r2SCAN with HSE06 band edges gives a Ti_Sr center in TiSr6O8 [Fm-3m] (under the most favorable growth conditions for the defect) (remark: further charges may be stable) a formation energy with Fermi level in mid gap of -1.43 eV.

r2SCAN with HSE06 band edges predicts that a Ba_i center in In2Ba2O5 [Ima2] (under the most favorable growth conditions for the defect) (remark: further charges may be stable) has a formation energy with Fermi level in mid gap of 1.12 eV.

r2SCAN with HSE06 band edges predicts that a Cu_Mg center in MgSO4·H2O [C2/c] (under the most favorable growth conditions for the defect) has a formation energy with Fermi level in mid gap of 0.08 eV.

r2SCAN with HSE06 band edges gives a manganese dopant on an yttrium site in Gd2S3-type yttrium sesquioxide (site 4c at 0.26 0.25 0.95, in the growth that favours it most) (remark: further charges may be stable) a formation energy with Fermi level in mid gap of 1.68 eV.

r2SCAN with HSE06 band edges predicts that a Ba_Sc center in Sc2BaSi3O10 [P2_1/m] (under the most favorable growth conditions for the defect) (remark: further charges may be stable) has a formation energy with Fermi level in mid gap of 1.10 eV.

r2SCAN with HSE06 band edges gives a Mn_Cu center in GaCdCuS3 [Cm] (under the most favorable growth conditions for the defect) (remark: further charges may be stable) a formation energy with Fermi level in mid gap of 0.11 eV.

r2SCAN with HSE06 band edges predicts that a Gd_Sr center in strontium vanadate fluorapatite (V3Sr5O12F) (6h position, fractional coordinates 0.01, 0.25, 0.25, optimal growth conditions for forming this defect) (remark: further charges may be stable) has a formation energy with Fermi level in mid gap of -0.74 eV.

r2SCAN with HSE06 band edges predicts that Al on Ge's site in K2NiF4-type Ca2GeO4 [I4/mmm] (in the growth that favours it most) (remark: further charges may be stable) has a formation energy with Fermi level in mid gap of -1.10 eV.